{"formula": "MgYPd", "sg": "P-62m", "xc": "DFT-HSE06", "calculated energy band gap [eV]": 0.00}
{"formula": "AlB₂", "sg": "P6/mmm", "case": "uniaxial [1-100] strain of +1%", "xc": "HSE12", "calculated energy band gap [eV]": 0.00}
{"formula": "C3H12AlN", "sg": "R3m", "xc": "optB88-vdW", "calculated energy band gap [eV]": 5.45}
{"formula": "tungstenite (WS₂)", "sg": "P6₃/mmc", "case": "+1.2% shear, axes [1-100] and [0001]", "xc": "DD-r2SCANH", "calculated energy band gap [eV]": 1.66, "measured": "unstrained WS2 (P63/mmc): band gap 1.4 eV (indirect, bulk)"}
{"formula": "MgHg₄Zn₂S₇", "sg": "Imm2", "xc": "PBEsol+D3", "calculated energy band gap [eV]": 0.51}
{"formula": "C₂H₉N₅O₇", "sg": "P-1", "xc": "r2SCAN+D3(BJ)", "calculated energy band gap [eV]": 2.08}
{"formula": "Rb₂NaSbO₄", "sg": "I-4", "case": "in the unit cell of K₂NaSbO₄", "xc": "DFT-HSE06", "remark": "doubtful: it relaxed to a cell whose proportions differ from the given one's by over 8%", "calculated energy band gap [eV]": 4.57}
{"formula": "Si3Ge2Sn", "sg": "I-4m2", "xc": "DFT-HSE06", "calculated energy band gap [eV]": 0.75}
{"formula": "Zr₂Ti₄GeAs₂", "sg": "Amm2", "case": "(001)-plane biaxial strain: +2%", "xc": "DFT-r2SCAN", "calculated energy band gap [eV]": 0.00}
{"formula": "C₅H₅BrIN", "sg": "P2₁/m", "xc": "PBEsol+D3(BJ)", "calculated energy band gap [eV]": 2.00}
{"formula": "CrCoF₆", "sg": "R-3", "xc": "WC", "calculated energy band gap [eV]": 0.00}
{"formula": "NbMo", "sg": "Pm-3m", "xc": "HSE12s", "calculated energy band gap [eV]": 0.00}
{"formula": "Ge₃Pb₃C₄", "sg": "R3m", "xc": "DFT-r2SCAN", "calculated energy band gap [eV]": 0.00}
{"formula": "In₆Ag₂Ga", "sg": "P-3m1", "xc": "DFT-HSE06", "calculated energy band gap [eV]": 0.00}
{"formula": "Au₂CuIn₄", "sg": "R-3m", "case": "in the unit cell of Au₂CuSn₄", "xc": "DFT-HSE06", "calculated energy band gap [eV]": 0.00}
{"formula": "wolframite NiWO₄", "case": "uniaxial [010] strain of +3%", "xc": "DFT-PBEsol", "calculated energy band gap [eV]": 0.38, "measured": "unstrained NiWO4 (wolframite, P2/c): band gap 2.97 eV"}
{"formula": "OsN₃O₃Br", "sg": "P6₃mc", "xc": "DFT-PBEsol", "calculated energy band gap [eV]": 1.13}
{"formula": "Ti₂CoCuAl₄", "sg": "R-3m", "xc": "DFT-r2SCAN", "calculated energy band gap [eV]": 0.00}
{"formula": "ordered ZnS₀.₅Se₀.₅", "sg": "Cm", "xc": "PBEsol+D3", "calculated energy band gap [eV]": 1.53}
{"formula": "TiCo₃Al₂", "sg": "P4/mmm", "xc": "DFT (LDA)", "calculated energy band gap [eV]": 0.00}
{"formula": "Al₄SiO₈", "sg": "C2/m", "xc": "LAK", "calculated energy band gap [eV]": 5.73, "measured": "Al4SiO8 (mullite, Pbam): band gap 7.7 eV (single crystal, 2:1-mullite)"}
{"formula": "K₂NaTa₃O₉", "sg": "P-3m1", "case": "(0001) biaxial strain, ε∥ = -2.4%, ε⊥ = 0", "xc": "DFT-HSE06", "calculated energy band gap [eV]": 3.67}
{"formula": "Cs2PbHgCl6", "sg": "Fm-3m", "case": "-1.2% uniaxial strain along [111]", "xc": "DFT-HSE06", "calculated energy band gap [eV]": 2.21}
{"formula": "C₂H₈ClN₅O", "sg": "P-1", "case": "uniaxial [001] strain of -1.5%", "xc": "HSE06+D3(BJ)", "calculated energy band gap [eV]": 5.89}
{"formula": "RaCr₂Bi₂", "sg": "I4/mmm", "case": "under 1 GPa pressure", "xc": "DFT-r2SCAN", "calculated energy band gap [eV]": 0.00}
{"formula": "Ga4AlAs2Sb3", "sg": "Imm2", "case": "+1% biaxial strain in the (100) plane", "xc": "DFT-HSE06", "calculated energy band gap [eV]": 0.70}
{"formula": "WAu₃", "sg": "Pmmn", "case": "uniaxial [010] strain of +1.5%", "xc": "HSE12", "calculated energy band gap [eV]": 0.00}
{"formula": "Mo₅Ir", "sg": "Amm2", "xc": "DFT-HSE06", "calculated energy band gap [eV]": 0.00}
{"formula": "AcCuF6", "sg": "R-3m", "xc": "r2SCANh", "remark": "not the ground state", "calculated energy band gap [eV]": 2.94}
{"formula": "MoNi₅Al₄", "sg": "P4/mmm", "case": "(001) biaxial strain, ε∥ = +1.5%, ε⊥ = 0", "xc": "DFT (LDA)", "calculated energy band gap [eV]": 0.00}
{"formula": "ordered CdTe₀.₇₅Se₀.₂₅", "sg": "P-43m", "xc": "DFT-r2SCAN", "calculated energy band gap [eV]": 1.01}
{"formula": "TaPt₇", "sg": "I4/mmm", "xc": "mBEEF", "calculated energy band gap [eV]": 0.00}